Pt$_8$V (space group I4/mmm, no. 139) was studied in MEAM (force field), where its min. optical phonon freq. at Γ (imag. as negative) equals 103.5 cm^-1.

The (010) surface of LuBiO4 (space group C2/c) (5.5 Å film) was studied in r²SCAN, where its theoretical minimum direct band gap equals 1.582 eV.

Ti2Ni3Cu (space group P-3m1) was studied in EAM (force field), where its compression modulus equals 120 GPa.

Within HSEsol, the (10-10) surface of FeMnSi (space group P-62m, no. 189) (16.4 Å thick layer) is found to have a theoretical band gap of 0.00 eV.

Within HSE, the (110) surface of SnAuMg$_2$ (space group P4/mmm, no. 123) (11.5 Å thick layer) (remark: doubtful) is found to have a density of electronic states g(E) within roughly 0.2 eV on either side of the Fermi level of 0.339 states/eV per atom.

Ga$_{\mathrm{i}}^{0}$ in Ga$_6$As$_5$Sb (space group Pmm2, no. 25) (24-atom supercell, referenced to the pure elements) was studied in PET-OMat-S (machine-learned potential), where its ΔE$_f$ equals 1.95 eV.

Within GGA-PBEsol, Cd$_{\mathrm{In}}$ (site 2 of 3) in In$_5$Ag$_2$ (space group I4/mmm, no. 139) (1 of 25 replaced) is found to have a density of electronic states g(E) within roughly 0.4 eV on either side of the Fermi level of 0.399 states/eV per atom.

Within GGA-PBEsol, a film with its surfaces parallel to the (0001) planes of trigermanium tetranitride (t ≈ 8 Å, outermost N atoms replaced with Sb) is found to have an electron affinity (EA) of 4.44 eV.

Within r²SCAN, the (100) surface of InRh$_3$ (space group I4/mmm, no. 139) (7.9 Å thick layer) is found to have a workfunction of 4.79 eV.

Within r²SCAN+rVV10, Co$_{\mathrm{Cu}}$ in BiCuBaSe$_3$ (space group P-1, no. 2) (1 of 6 replaced) is found to have a theoretical largest energy gap near the Fermi level of 0.523 eV and a theoretical energy separation between the highest filled and lowest empty states of 0.523 eV.

Mo$_{\mathrm{Zr}}$ in AlZrSr$_2$O$_6$ (space group Fm-3m, no. 225) (1 of 4 replaced) was studied in GGA-PBEsol, where its density of electronic states g(E) within roughly 0.4 eV on either side of the Fermi level equals 0.343 states/eV per atom.

Within r²SCAN+D3(BJ), H$_{\mathrm{i}}^{0}$ in W$_2$S$_3$Se (space group Imm2, no. 44) (24-atom supercell, referenced to the pure elements) is found to have a ΔE$_f$ of 1.45 eV.

Within DSH, a neutral Ga vacancy in InGa2Al5N8 (space group P-4m2) (32-atom cell) (remark: doubtful) is found to have a theoretical largest energy gap near the Fermi level of 1.906 eV.

V$_{\mathrm{K}}^{0}$ (next to 1 Sb) in K$_2$Ca$_2$SbBi (space group P4mm, no. 99) (cell size N$_{atoms}$ = 24) was studied in HSE, where its theoretical largest energy gap near the Fermi level equals 1.484 eV, its theoretical energy separation between the highest filled and lowest empty states equals 0.000 eV, its total spin magnetic moment of the cell equals 1 Bohr magnetons and its largest on-site spin moment equals 0.254 Bohr magnetons.

A film with its surfaces parallel to the (100) planes of Y$_2$Ge$_3$N$_4$O$_3$ (slab thickness of about 8 Å, indexed in the ordered cell, N atoms nearest the surface replaced with As) was studied in HSE03, where its theoretical minimum direct band gap equals 0.957 eV.

The (110) surface of CuCa$_3$N$_2$O (space group P4/mmm, no. 123) (7.4 Å thick layer) was studied in HISS (remark: doubtful: it includes the strain energy of another functional's geometry), where its surface energy σ equals 0.64 J m-2.

The (0001) surface of Sc2Te3 (space group R-3c) (9.9 Å film) was studied in HISS+SOC (remark: doubtful: it includes the strain energy of another functional's geometry), where its surface energy σ equals 0.07 J m-2.

Within SevenNet-0 (machine-learned potential), V$_{\mathrm{Ir}}^{0}$ (next to 8 Ir and 4 Rh) in Rh$_2$Ir$_3$ (space group I4/mmm, no. 139) (supercell of 25 atoms, under rhodium-rich conditions) is found to have a ΔE$_f$ of 1.49 eV.

A two-dimensional structure of MoW$_2$S$_4$Te$_2$ was studied in DFT-LDA (remark: doubtful), where its E$_{vac}$ − E$_{VBM}$ equals 4.95 eV.

Cu substituting for Fe in D019 Fe3Ga (space group P63/mmc) (1 in 18) was studied in GGA-PBEsol, where its energy of substitution equals 0.29 eV.

θ-aluminum(III) oxide (space group C2/m, no. 12) was studied in HSE06@PBE, where its theoretical minimum direct band gap equals 6.893 eV. Experimentally, Al2O3 (hR10, R-3c) has a band gap of 8.7 eV (ceramic, >99% purity).

Within r²SCAN, AlCr (space group Imma, no. 74) (remark: doubtful: it includes the strain energy of another functional's geometry) is found to have a formation energy from the elements of 0.01 eV atom⁻¹.

Within GGA-PBEsol, Ir$_3$CoTi$_2$ (space group Pmn2$_1$, no. 31) is found to have a crystallographic density D$_x$ of 14.76 g/cc, an average nearest-neighbor distance of 2.585 angstrom, an a of 3.821 angstrom, a b-axis length of 5.264 angstrom, a c-axis length of 8.180 angstrom and a mean bond length at the Ir site for 12-fold coordination of 2.688 angstrom.

Hg$_3$BeTe$_4$ (space group P-43m, no. 215) was studied in GGA-PBEsol, where its atomic volume equals 30.9 Å^3/atom.

Te$_{\mathrm{Cl}}$ (site 3 of 6) in iron trichloride (space group P1, no. 1) (1 of 24 replaced) was studied in r²SCAN, where its theoretical largest energy gap near the Fermi level equals 0.800 eV and its theoretical energy separation between the highest filled and lowest empty states equals 0.162 eV.

Within r²SCAN, the (11-20) surface of VMnRbBr$_6$ (space group P312, no. 149) (13.3 Å thick layer) is found to have an average nearest-neighbor distance of 2.613 angstrom, a geometric slab thickness excluding atomic radii of 12.66 angstrom and a shortest interatomic distance d$_{min}$ of 2.360 angstrom.

Within EAM (force field), the (11-20) surface of Pt2Ag (space group P-3m1) (12.4 Å film) is found to have a surface energy σ of 2.01 J m-2.

Within r²SCAN+D3(BJ), a bromine substitutional on tellurium (next to 3 Ta) in HfS₂TaTe₂ (space group P3m1) (25% Br) is found to have a density of electronic states g(E) within roughly 0.4 eV on either side of the Fermi level of 0.436 states/eV per atom.

VTiZrN$_4$ (space group Cmc2$_1$, no. 36) was studied in GGA-PBEsol (remark: doubtful: the cell and its end members may not have kept one structure), where its mixing energy relative to ZrTi$_2$N$_4$ and ZrV$_2$N$_4$ in the Cmcm structure equals -11.01 meV per atom.

Within PET-OMat-S (machine-learned potential), Al$_{\mathrm{i}}^{0}$ in AlCrHfC (space group P-6m2, no. 187) (32-atom supercell, referenced to the pure elements) is found to have a ΔE$_f$ of 1.47 eV.

A two-dimensional structure of NbSeTe (space group R3m, no. 160) (2 layers thick) was studied in DFT-LDA, where its cleavage energy equals 0.36 J m-2.

Within HSE, Cd$_{\mathrm{Li}}$ in LaLiC$_2$N$_4$ (space group P2$_1$/m, no. 11) (1 of 4 replaced) (remark: doubtful: it includes the strain energy of another functional's geometry) is found to have an energy of substitution of 4.58 eV.